Calculated properties

Ti2NbCN2 (I4mm) by SevenNet-l3i5 (machine-learned potential) -> elastic constant C44 128.4 GPa, Poisson's ratio (Hill average) 0.262, longitudinal speed of sound in a polycrystal 8.680 km/s, transverse speed of sound in a polycrystal 4.926 km/s, elastic Debye temperature 750.0 K
In2AlP2Sb (P3m1) by PET-OMAD-S (machine-learned potential) -> elastic constant C44 22.31 GPa, Poisson's ratio (Hill average) 0.319, Vickers hardness (empirical estimate) 3.657 GPa, longitudinal speed of sound in a polycrystal 4.434 km/s, transverse speed of sound in a polycrystal 2.284 km/s, elastic Debye temperature 256.2 K